DFT results

| Compound | Functional | Remark | Thermochemical threshold E_th(0 K) [eV] |
|---|---|---|---|
| CFBrI⁻ + Br dissociation channel of electron attachment to an isolated CFBr₂I molecule | B2GP-PLYP-D3(BJ)//ωB97X-D3(BJ) | not checked against measurements | 0.10 |